## 1T-TaS2
r2SCAN+rVV10 results
length of lattice vector a: 3.366 Å
unit-cell edge length c: 5.951 Å
measured: a = 3.35, c = 5.86 Å (α, CdI2 type)

## Sn2CoMg6 (space group #189), Cu_Mg defect (13-fold site), 1 out of 18
r2SCAN+rVV10 results
density of states within about 0.4 eV of the Fermi energy: 0.404 states/eV per atom

## BiSO3F (space group P21/m), (010) surface, 3.5 Å film
LDA results
remark: doubtful: it includes the strain energy of another functional's geometry
E_surf: 0.53 J/m2

## infinite-layer CuCaO2, Sc_Cu defect, 1 out of 8
SOGGA results
remark: doubtful: it includes the strain energy of another functional's geometry
substitutional energy: -4.99 eV

## Pt2HfScSr(100) surface (space group #119), slab thickness = 6.8 Å
HSE06 results
density of states within about 0.2 eV of the Fermi energy: 0.622 states/eV per atom

## YFe4Si2 (space group P42/mnm), (100) surface, 7.0 Å film
PBEsol results
total magnetic moment per atom: 0.58 Bohr magnetons per atom

## Rh2YAs2 (space group #129), neutral v_Rh defect (5-fold site), relative to the pure elements, supercell of 30 atoms
r2SCAN-L results
remark: doubtful: it includes the strain energy of another functional's geometry
energy of formation: 0.67 eV

## Sc2Ba2Sb2P(100) surface (space group #139), slab thickness = 9.8 Å
PBEsol results
E_surf: 0.67 J/m2

## PdPtGe (space group P63mc)
PBEsol results
density of states within about 0.4 eV of the Fermi energy: 0.341 states/eV per atom

## TlGdS2 (space group #166), neutral Tl_i defect, relative to the pure elements, supercell of 28 atoms
HSE06 results
remark: doubtful: it includes the strain energy of another functional's geometry
energy of formation: 3.28 eV

## Al4PtRu (space group #166), neutral Ru_Al defect (10-fold site), relative to the pure elements, supercell of 24 atoms
mBEEF results
remark: doubtful: it includes the strain energy of another functional's geometry
energy of formation: 1.77 eV

## Rb2Se5(010) surface (space group #12), slab thickness = 21.2 Å
PBEsol results
electron affinity χ: 3.71 eV

## Mg4CuGa (space group C2/c), (001) surface, 7.2 Å film
r²SCAN results
electron work function: 3.70 eV

## GaFe5 (space group #12), Zn_Ga defect, 1 out of 4
MACE-MPA-0 (machine-learned potential) results
substitutional energy: 0.58 eV

## MgPtIn4 (space group I4/mcm)
MACE-MPA-0 (machine-learned potential) results
single-crystal elastic constant C44: 21.98 GPa
Poisson's ratio (Voigt–Reuss–Hill average): 0.319
longitudinal wave velocity of the polycrystalline aggregate: 3.322 km/s
polycrystalline transverse sound velocity: 1.714 km/s
elastic-constant Debye temperature TD: 202.3 K

## delta′-NbN
LDA results
density of states within about 0.4 eV of the Fermi energy: 0.222 states/eV per atom

## Bi4Mg5Sr (space group #164)
r²SCAN results
length of lattice vector a: 4.740 Å
unit-cell edge length c: 15.41 Å

## BaAlBO3F2 (space group P-62c), As substituting for O, 1 in 18
HSE06 results
substitutional energy: 8.12 eV

## TaHfVC3(100) surface (space group #107), slab thickness = 7.8 Å
r2SCAN+rVV10 results
electron work function: 3.82 eV

## ordered GaTe0.5S0.5 (space group #12), atomically thin sheet, number of layers: 1
HSE06+D3 results
cleavage energy Ecl: 0.17 J/m2

## InBiO4 (space group Cmmm), N substituting for O (next to 2 Bi and 1 In), 1 in 16
r²SCAN results
substitutional energy: 4.27 eV

## HfSrB2C2 (space group #164)
r²SCAN results
density of states within about 0.2 eV of the Fermi energy: 0.162 states/eV per atom

## ZnLaSi (space group #109)
PBEsol results
density of states within about 0.4 eV of the Fermi energy: 0.653 states/eV per atom

## Ni2Fe2Mn (space group #166)
MEAM (force field) results
Voigt–Reuss–Hill shear modulus: 59.44 GPa
E_VRH: 159.1 GPa
single-crystal elastic constant C11: 279.7 GPa
single-crystal elastic constant C12: 107.2 GPa
single-crystal elastic constant C13: 93.01 GPa
single-crystal elastic constant C33: 329.1 GPa

## InZr4C2Se (space group #187), neutral v_In defect, relative to the pure elements, supercell of 32 atoms
PBEsol results
energy of formation: 2.83 eV

## TaW2 (space group C2/m), (100) surface, 9.6 Å film
r²SCAN results
E_surf: 3.96 J/m2

## Sc4InAl (space group P-6m2), (11-20) surface, 4.9 Å film
HSE06 results
density of states within about 0.2 eV of the Fermi energy: 1.286 states/eV per atom

## GaIn2Zn9Ca3 (space group #42)
SevenNet-0 (machine-learned potential) results
Voigt–Reuss–Hill shear modulus: 8.91 GPa
E_VRH: 25.23 GPa
highest Γ-point phonon frequency of the simulation cell: 207.2 1/cm
Poisson's ratio (Voigt–Reuss–Hill average): 0.416
longitudinal wave velocity of the polycrystalline aggregate: 3.383 km/s
polycrystalline transverse sound velocity: 1.284 km/s

## Mg4KSb3 (space group #123), Ag_Mg defect, 1 out of 16
r²SCAN results
remark: doubtful
total magnetization of the cell: 0.250 μ_B
largest atomic spin magnetic moment: 0.059 μ_B

## Sc4Pd2Al (space group R-3m), (0001) surface, 14.7 Å film
HSE06 results
calculated band gap Eg: 0.00 eV

## InAu2Pd (space group #119)
PET-OMAD-S (machine-learned potential) results
remark: without LO-TO splitting
highest Γ-point phonon frequency: 159 1/cm

## Cs3RbCd2Sn2Te8 (space group P222)
HSE06 results
mean interatomic distance between cesium and its 10 nearest neighbouring atoms: 3.916 Å